{"formula": "hexagonal gallium mononitride", "case": "S substituting for N adjacent to Mn substituting for Ga, charge +1, spin 2, about Cs symmetry, nucleus: Ga with 4 N at 1.94 to 1.96 Å, 3.29 Å from the atom with the most spin, mean of 2 alike", "xc": "PBEsol on HSE06 geometries", "remark": "the isotropic part lacks core polarization", "isotropic hyperfine parameter a(⁶⁹Ga) [MHz]": 23.0, "anisotropic part (A∥ − a_iso)/2 of the ⁶⁹Ga hyperfine interaction [MHz]": 1.17}
{"formula": "beta-gallia", "sg": "C2/m, no. 12", "case": "Ca substituting for Ga, charge 0, spin 1/2, on the Ga site with 6 O at a mean 2.00 Å, about C1 symmetry, nucleus: Ga with 6 O at 1.94 to 2.07 Å, 2.07 Å from the atom with the most spin", "xc": "HSE06", "remark": "the isotropic part lacks core polarization", "isotropic hyperfine parameter a(⁶⁹Ga) [MHz]": -44.1, "anisotropic part (A∥ − a_iso)/2 of the ⁶⁹Ga hyperfine interaction [MHz]": -0.50}
{"formula": "zinc-blende gallium monoarsenide", "sg": "F-43m, no. 216", "case": "Pd substituting for Ga, charge -1, spin 1, about C3v symmetry, nucleus: Ga with 4 As at 2.42 to 2.46 Å, 4.09 Å from the atom with the most spin, mean of 3 alike", "xc": "DD-PBE0 on HSE06 geometries", "remark": "the ground state is unsure; sensitive to the k-mesh; rough, as it's sensitive to the k-mesh; the isotropic part lacks core polarization", "isotropic hyperfine parameter a(⁶⁹Ga) [MHz]": -12.1, "anisotropic part (A∥ − a_iso)/2 of the ⁶⁹Ga hyperfine interaction [MHz]": -0.07}
{"formula": "zinc-blende gallium monophosphide", "sg": "F-43m, no. 216", "case": "Ga vacancy adjacent to Si substituting for Ga, charge -1, spin 1/2, about C1 symmetry, nucleus: Ga with 4 P at 2.35 to 2.38 Å, 2.35 Å from the atom with the most spin", "xc": "HSE06", "remark": "the isotropic part lacks core polarization", "isotropic hyperfine parameter a(⁶⁹Ga) [MHz]": -46.3, "anisotropic part (A∥ − a_iso)/2 of the ⁶⁹Ga hyperfine interaction [MHz]": 2.56}
{"formula": "alpha-aluminium oxide", "sg": "R-3c, no. 167", "case": "H in an interstitial position adjacent to Ga substituting for Al, charge 0, spin 1/2, about C3 symmetry, nucleus: Ga with 1 H at 1.86 Å and 6 O at 1.93 to 2.05 Å, part of the defect, 1.86 Å from the atom with the most spin", "xc": "HSE06", "remark": "this charge is never the stable one; the isotropic part lacks core polarization", "isotropic hyperfine parameter a(⁶⁹Ga) [MHz]": -115, "anisotropic part (A∥ − a_iso)/2 of the ⁶⁹Ga hyperfine interaction [MHz]": 12.7}
{"formula": "indium gallium zinc oxide", "sg": "P2/m, no. 10", "case": "Ir substituting for Ga, Ga and Zn ordered in rows, charge 0, spin 1, about Cs symmetry, nucleus: Ga with 5 O at 1.86 to 2.21 Å, 3.39 Å from the atom with the most spin, mean of 2 alike", "xc": "r²SCAN on HSE06 geometries", "remark": "the isotropic part lacks core polarization; in a test radical the isotropic part was over 25% off the all-electron value", "isotropic hyperfine parameter a(⁶⁹Ga) [MHz]": 62.0, "anisotropic part (A∥ − a_iso)/2 of the ⁶⁹Ga hyperfine interaction [MHz]": 2.74}
{"formula": "rutile germanium oxide", "sg": "P42/mnm, no. 136", "case": "Ga substituting for Ge adjacent to Ga substituting for Ge, charge 0, spin 1, about Cs symmetry, nucleus: Ga with 6 O at 1.87 to 2.08 Å, part of the defect, 2.04 Å from the atom with the most spin", "xc": "r²SCAN on HSE06 geometries", "remark": "the isotropic part lacks core polarization; in a test radical the isotropic part was over 25% off the all-electron value", "isotropic hyperfine parameter a(⁶⁹Ga) [MHz]": -34.9, "anisotropic part (A∥ − a_iso)/2 of the ⁶⁹Ga hyperfine interaction [MHz]": -0.69}
{"formula": "α-quartz silicon(IV) oxide", "case": "Ga substituting for Si adjacent to Al substituting for Si, charge -1, spin 1/2, about C1 symmetry, nucleus: Ga with 4 O at 1.78 to 1.90 Å, part of the defect, 1.9 Å from the atom with the most spin", "xc": "PBEsol on HSE06 geometries", "remark": "the isotropic part lacks core polarization", "isotropic hyperfine parameter a(⁶⁹Ga) [MHz]": -78.2, "anisotropic part (A∥ − a_iso)/2 of the ⁶⁹Ga hyperfine interaction [MHz]": 1.85}